- C11b MoSi2: r2SCAN (VASP) (remark: not checked against measurements) product ρλ of resistivity and mean free path (constant mean free path, along a) 64.9 ×10⁻¹⁶ Ω m², product ρλ of resistivity and mean free path (constant mean free path, along c) 50.5 ×10⁻¹⁶ Ω m², product ρλ of resistivity and mean free path (constant mean free path, averaged over directions) 59.3 ×10⁻¹⁶ Ω m²
- Cl-decorated bcc Mo Σ3(110) twist GB, one impurity atom per 0.84 nm²: DFT (PBEsol) (remark: only its sign in r2SCAN was checked against measurements) Rice-Wang change in the work of separation per solute atom (negative if embrittling) (solute left where the cleavage finds it) -3.92 eV